Calculated properties

Si: silicon with 1 N and 1 H added, and 3 Si removed, in charge state −2, structure dbcbec by PBEsol => energy relative to the starting structure -0.98 eV